DFT results

Task: estimate the r2SCAN result for LaHBrI [R3m, #160] (under 1 GPa pressure).
Answer: computed smallest direct gap 3.756 eV

Q: What does LDA give for AlHg$_2$KS$_4$ [I222, #23] (under 1.5 GPa pressure)?
A: The computed smallest direct gap is 1.329 eV.